Simulation summary

According to r2SCAN+rVV10 with HSE06 band edges, R-3c InBO3(10-11) on Pnna SnWO4(010) has an Ev(InBO3) - Ev(SnWO4) of -2.21 eV and an Ec(InBO3) - Ec(SnWO4) of 0.773 eV.
According to r2SCAN+rVV10 with HSE06 band edges, WSSe on WSeTe has an Ec(WSSe) - Ec(WSeTe) of -0.149 eV.
According to r2SCAN+rVV10 with HSE06 band edges, the NbC(100)/ML WSSe (S side down) junction (remark: this method failed a lab check: a barrier's change between two contacts, against spectra) has a barrier height ΦBn of 0.192 eV and a barrier height ΦBp of 1.74 eV.
According to r2SCAN+rVV10, I-42d CuGaSe2(110) with a Fm-3m SnTe(110) overlayer has a work of separation of 0.404 J m-2, a minimum interfacial distance of 2.68 Å and an interface dipole potential of -0.497 eV.
According to r2SCAN+rVV10, Fm-3m Pt(100) with a Fdd2 Y3Ge5(011) overlayer, coincidence cell 2 has a work of separation of 4.29 J m-2, a minimum interfacial distance of 2.37 Å and a contact potential difference V_CPD of -1.37 eV.
At the r2SCAN+rVV10 level, Mn2Ga2S5 (2L) (remark: this method failed a lab check: work of separation) shows a work of separation of 0.267 J m-2.
At the r2SCAN+rVV10 with HSE06 band edges level, BN/HfS3 bilayer shows an Ec(BN) - Ec(HfS3) of 3.59 eV.
According to a dielectric-dependent hybrid with spin–orbit coupling, the interface of β-AlGaO3 with β-(AlxGa1−x)2O3 (x = 0.25) on a (−201) β-AlGaO3 substrate has an Ec(β-Al0.5Ga1.5O3) - Ec(β-AlGaO3) of -0.518 eV, a computed Eg(β-AlGaO3) of 6.33 eV and a computed Eg(β-Al0.5Ga1.5O3) of 5.65 eV.
According to r2SCAN+rVV10, F-43m CdTe(110) with an I4_1/amd YSi2(001) overlayer (remark: this method failed a lab check: work of separation) has a work of separation of 0.463 J m-2.
According to r2SCAN+rVV10 with HSE06 band edges, a film of Fm-3m HfC(100) on I-4 BAsO4(100) (remark: this method failed a lab check: a barrier's change between two metals on one substrate) has a barrier height ΦBn of 1.25 eV and a barrier height ΦBp of 5.49 eV.
According to r2SCAN+rVV10 with HSE06 band edges, CaI2/MoxW1−xTe2 (x = 0.5) bilayer (remark: this method failed a lab check: barrier for holes) has an Ev(Mo0.5W0.5Te2) - Ev(CaI2) of 2.21 eV.
According to r2SCAN+rVV10, Fm-3m Au(100) on Pnma SrSnO3(010) (remark: this method failed a lab check: work of separation) has a work of separation of 1.19 J m-2.
According to r2SCAN+rVV10, Fdd2 Sr3P4(010) with a P6/mmm SrAg5(10-10) overlayer (remark: this method failed a lab check: work of separation) has a work of separation of 1.01 J m-2.
According to r2SCAN+rVV10 with HSE06 band edges, Pm-3m PrB6(111) on P-3m1 La2O2S(0001) (remark: this method failed a lab check: a barrier's change between two metals on one substrate; 4f levels left out) has a barrier height ΦBn of 1.20 eV and a barrier height ΦBp of 2.88 eV.
According to r2SCAN+rVV10, PtSeS/HfSe2 bilayer has an interface binding energy of 14.4 meV/Å^2, a van der Waals gap of 3.36 Å and an interface dipole energy of 0.0514 eV.
According to r2SCAN+rVV10, P4_2/mmc PtS(101) with an I-42d CuBS2(110) overlayer has a work of separation of 0.476 J m-2, a minimum interfacial distance of 2.03 Å and an interface dipole potential of -0.336 eV.
At the DFT-r2SCAN level, LaNi on an a-HfO2 substrate (remark: a learned potential made the glass; this method failed a lab check: effective work function on HfO₂) shows a Φm,eff of 3.25 eV.
According to r2SCAN+rVV10, Fm-3m PbS(100) on F-43m InAs(110), fit 2 has a work of separation of 0.581 J m-2, a minimum interfacial distance of 2.61 Å and an interface dipole potential of -0.890 eV.
At the DFT-r2SCAN level, the (114) surface plane of GaZr in I4_1/amd, tetragonal shows a work function of 4.06 eV.
At the r2SCAN+rVV10 level, MgGa2SnN4 in I-42m shows a bulk elastic modulus of 166 GPa.
According to r2SCAN+rVV10, Fm-3m PbS(100) with a Pna2_1 BiInO3(110) overlayer has a work of separation of 0.587 J m-2, a minimum interfacial distance of 2.38 Å and an interface dipole potential of -0.318 eV.
According to r2SCAN+rVV10, F-43m CdS(110) with a Pm-3n V3Sn(110) overlayer has a minimum interfacial distance of 2.29 Å and an interface dipole potential of -1.24 eV.
According to r2SCAN+rVV10, R-3c AlF3(01-12) with a Fm-3m KI(100) overlayer has a work of separation of 0.473 J m-2, a minimum interfacial distance of 2.40 Å and an interface dipole potential of -2.30 eV.
At the r2SCAN+rVV10 with HSE06 band edges level, R3m RbIO3(11-20) on Fd-3m Ge(110) shows an Ev(RbIO3) - Ev(Ge) of -3.29 eV and an Ec(RbIO3) - Ec(Ge) of -0.370 eV.